DFT results

When YGeSbO$_{6}$ (space group P312) is calculated with a learned potential, quasi-harmonic to first order, on a structure that the potential relaxed and DFT didn't, the orientationally averaged coefficient of linear thermal expansion α at 300 K from a machine-learned interatomic potential is 4.1 ×10⁻⁶ K⁻¹, the average linear CTE (300–1000 K, MLIP) is 5.3 ×10⁻⁶ K⁻¹, the average Grüneisen parameter at 300 K from a machine-learning potential is 0.82, the thermal pressure coefficient at 300 K from a machine-learning potential is 2.03 MPa/K, the MLIP-predicted coefficient of thermal expansion α$_{a}$ at 300 K is 3.7 ×10⁻⁶ K⁻¹ and the linear thermal expansion coefficient along the b axis at 300 K from a machine-learned potential is 3.7 ×10⁻⁶ K⁻¹.
When MnAl$_{2}$Te$_{4}$ (space group I$\bar{4}$) is calculated with a learned potential, quasi-harmonic to first order, on a structure that the potential relaxed and DFT didn't, the orientationally averaged coefficient of linear thermal expansion α at 300 K from a machine-learned interatomic potential is 7.0 ×10⁻⁶ K⁻¹, the average linear CTE (300–1000 K, MLIP) is 7.4 ×10⁻⁶ K⁻¹, the average Grüneisen parameter at 300 K from a machine-learning potential is 0.56, the thermal pressure coefficient at 300 K from a machine-learning potential is 0.70 MPa/K, the MLIP-predicted coefficient of thermal expansion α$_{a}$ at 300 K is 9.5 ×10⁻⁶ K⁻¹ and the linear thermal expansion coefficient along the b axis at 300 K from a machine-learned potential is 9.5 ×10⁻⁶ K⁻¹.
We ran a learned potential, quasi-harmonic to first order, on a structure that the potential relaxed and DFT didn't on CeReCo (space group Imma) and found that its orientationally averaged coefficient of linear thermal expansion α at 300 K from a machine-learned interatomic potential is 7.9 ×10⁻⁶ K⁻¹, its average linear CTE (300–1000 K, MLIP) is 8.1 ×10⁻⁶ K⁻¹, its average Grüneisen parameter at 300 K from a machine-learning potential is 1.41, its thermal pressure coefficient at 300 K from a machine-learning potential is 3.29 MPa/K, its MLIP-predicted coefficient of thermal expansion α$_{a}$ at 300 K is 13.4 ×10⁻⁶ K⁻¹ and its linear thermal expansion coefficient along the b axis at 300 K from a machine-learned potential is 9.5 ×10⁻⁶ K⁻¹.
We ran a learned potential, quasi-harmonic to first order, on a structure that the potential relaxed and DFT didn't on ZrReCo (space group Imma) and found that its orientationally averaged coefficient of linear thermal expansion α at 300 K from a machine-learned interatomic potential is 6.7 ×10⁻⁶ K⁻¹, its average linear CTE (300–1000 K, MLIP) is 7.0 ×10⁻⁶ K⁻¹, its average Grüneisen parameter at 300 K from a machine-learning potential is 1.60, its thermal pressure coefficient at 300 K from a machine-learning potential is 4.03 MPa/K, its MLIP-predicted coefficient of thermal expansion α$_{a}$ at 300 K is 9.3 ×10⁻⁶ K⁻¹ and its linear thermal expansion coefficient along the b axis at 300 K from a machine-learned potential is 7.9 ×10⁻⁶ K⁻¹.
In the lab, TiNi (phase not stated) shows a linear thermal expansion coefficient of 6.6 10⁻⁶/K (martensite phase). In the lab, TiNi (phase not stated) shows a linear thermal expansion coefficient of 10.4 10⁻⁶/K. We ran a learned potential, quasi-harmonic to first order, on a structure that the potential relaxed and DFT didn't on TiNi (space group Fd$\bar{3}$m) and found that its orientationally averaged coefficient of linear thermal expansion α at 300 K from a machine-learned interatomic potential is 9.7 ×10⁻⁶ K⁻¹, its average linear CTE (300–1000 K, MLIP) is 10.3 ×10⁻⁶ K⁻¹, its average Grüneisen parameter at 300 K from a machine-learning potential is 1.61, its thermal pressure coefficient at 300 K from a machine-learning potential is 4.48 MPa/K, its MLIP-predicted coefficient of thermal expansion α$_{a}$ at 300 K is 9.7 ×10⁻⁶ K⁻¹ and its linear thermal expansion coefficient along the b axis at 300 K from a machine-learned potential is 9.7 ×10⁻⁶ K⁻¹.
We ran a learned potential, quasi-harmonic to first order, on a structure that the potential relaxed and DFT didn't on Mo$_{2}$Si$_{2}$O$_{7}$ (space group C2/m) and found that its orientationally averaged coefficient of linear thermal expansion α at 300 K from a machine-learned interatomic potential is 2.1 ×10⁻⁶ K⁻¹, its average linear CTE (300–1000 K, MLIP) is 3.3 ×10⁻⁶ K⁻¹, its average Grüneisen parameter at 300 K from a machine-learning potential is 0.48 and its thermal pressure coefficient at 300 K from a machine-learning potential is 1.13 MPa/K.
We ran a learned potential, quasi-harmonic to first order, on a structure that the potential relaxed and DFT didn't on Y$_{8}$CP$_{6}$ (space group Fm$\bar{3}$m) and found that its orientationally averaged coefficient of linear thermal expansion α at 300 K from a machine-learned interatomic potential is 7.7 ×10⁻⁶ K⁻¹, its average linear CTE (300–1000 K, MLIP) is 8.3 ×10⁻⁶ K⁻¹, its average Grüneisen parameter at 300 K from a machine-learning potential is 1.28, its thermal pressure coefficient at 300 K from a machine-learning potential is 2.06 MPa/K, its MLIP-predicted coefficient of thermal expansion α$_{a}$ at 300 K is 7.7 ×10⁻⁶ K⁻¹ and its linear thermal expansion coefficient along the b axis at 300 K from a machine-learned potential is 7.7 ×10⁻⁶ K⁻¹.
We ran a learned potential, quasi-harmonic to first order, on a structure that the potential relaxed and DFT didn't on La$_{4}$Mo$_{6}$O$_{19}$ (space group I23) and found that its orientationally averaged coefficient of linear thermal expansion α at 300 K from a machine-learned interatomic potential is 9.0 ×10⁻⁶ K⁻¹, its average linear CTE (300–1000 K, MLIP) is 10.2 ×10⁻⁶ K⁻¹, its average Grüneisen parameter at 300 K from a machine-learning potential is 1.33, its thermal pressure coefficient at 300 K from a machine-learning potential is 3.44 MPa/K, its MLIP-predicted coefficient of thermal expansion α$_{a}$ at 300 K is 9.0 ×10⁻⁶ K⁻¹ and its linear thermal expansion coefficient along the b axis at 300 K from a machine-learned potential is 9.0 ×10⁻⁶ K⁻¹.